Calculated properties

According to r2SCAN ΔSCF on r2SCAN+rVV10 geometries, a surface O atom (bonded to 2 Hf; accepting an H bond from N; 0.8 Å below the adsorbate-free surface's top heavy atom) beside reacted Hf(NMe2)4 (turned into C8H25HfN4 (with H from the slab, on Hf and O)) on hydroxylated monoclinic HfO₂ (001) facet with 7.6 μ-OH groups per nm² (at a coverage of 0.95/nm²) (remark: its lab check passed, but had no case like this; other products may be lower) has an O 1s BE (vs. E_vac of the adsorbate-free surface, one-point calibration to experiment) of 534.41 eV, a ΔBE(O 1s) vs. the substrate peak of -0.90 eV, an initial-state contribution to the O 1s core-level shift relative to the substrate peak of -0.87 eV and an O 1s final-state shift vs. the substrate line of -0.03 eV.